The reaction Si-H* + WF6 → Si-WF5* + HF (ligand exchange on a hydrogen-ended surface) on Si0.5Ge0.5(100)-(2×1):H surface (one H per dimer atom) (1.22 nm² simulation cell) was studied in r2SCAN+rVV10 (remark: one random arrangement of the alloy), where its transition-state interatomic distance of the H–F bond made in the reaction equals 1.18 angstrom, its transition-state interatomic distance of the W–Si bond made in the reaction equals 2.91 angstrom, its transition-state interatomic distance of the Si–H bond broken in the reaction equals 1.77 angstrom, its transition-state interatomic distance of the W–F bond broken in the reaction equals 2.12 angstrom and its ν_i(TS), lower bound equals 820 cm^-1.